Simulation summary

| Compound | Space group | Theory | Result |
|---|---|---|---|
| tetragonal Mn1 N2 U2 | I4/mmm | r2SCAN+rVV10 | E_f -0.91 eV per atom |
| TiMo2N3 | P63/mmc | GGA-PBE | net spin moment 0.00 μB/atom |
| cubic Al1 Ba1 H6 Na1 | F-43m | G0W0 with the Bethe-Salpeter equation (from r2SCAN) | lowest zero-momentum exciton energy EX (G0W0/BSE) 5.19 eV; theoretical binding energy of the exciton associated with the optical gap 0.53 eV |
| triclinic Br12 Mn5 | P1 | r2SCAN+U+rVV10 | E_f -1.05 eV per atom |
| monoclinic In1 Na1 Se4 Y2 | P2/c | r2SCAN+rVV10 | theoretical density 4.88 g/cm³; energy of cohesion 4.64 eV per atom |
| FeCrI2F2 | Pmna | r2SCAN+U | volume 22.3 Å³ per atom |
| tetragonal As1 Ge1 Rb1 Ru2 | I4mm | r²SCAN | net spin moment 0.00 μB/atom |
| tetragonal Cl5 Cs1 Sr2 | I4/mcm | r2SCAN+rVV10 | volume 29.6 Å³ per atom |
| monoclinic Ag2 Br6 Pd1 | C2 | HSE | theoretical Eg (direct) 0.82 eV |
| tetragonal Ni1 O2 Rb1 | I-42d | r2SCAN+U | E_f -1.18 eV per atom |
| rhombohedral Ag1 Cl6 Ru1 | R-3 | r²SCAN | volume 23.2 Å³ per atom |
| Mg3PoSe2 | Cmc21 | DD-r2SCANH with spin-orbit coupling | DD-r²SCANH direct–fundamental gap difference Eg,dir − Eg 0.00 eV |